| crystal | symmetry | functional | computed lowest direct bandgap [eV] |
|---|---|---|---|
| BaMg2As2 | I4/mmm | r2SCAN+rVV10 | 1.37 |